{"formula": "reaction AlHF* → AlF* + H* on Al-terminated D023-ZrAl₃(110)", "xc": "rev-vdW-DF2", "Al-H distance in the transition state (breaking bond) [Å]": 3.15, "magnitude of the transition state's imaginary frequency (rigid slab) [cm-1]": 313, "net Bader charge on the adsorbate in the transition state [e]": -0.92, "zero-point correction to the forward barrier [eV]": -0.04}
{"formula": "AlH(CH₃)₂* dissociation to Al(CH₃)₂* + H* over I-precovered (6.8 nm⁻²), Al-terminated θ-CuAl₂(001)", "case": "cell cross-section 1.46 nm^2", "xc": "rev-vdW-DF2", "remark": "the surface itself rearranges; the layer rearranges into a higher form than its reference, and a lower one may exist", "Al-H distance in the transition state (breaking bond) [Å]": 2.47, "magnitude of the transition state's imaginary frequency (rigid slab) [cm-1]": 100, "net Bader charge on the adsorbate in the transition state [e]": -0.14, "zero-point correction to the forward barrier [eV]": -0.06}